Computed values

| formula | symmetry | case | functional | theoretical band gap [eV] |
|---|---|---|---|---|
| tetragonal Au-Cu compound Au₈Cu | I4/mmm, no. 139 | (001) surface, 7.9 Å thick layer | r2SCAN+D3(BJ) | 0.00 |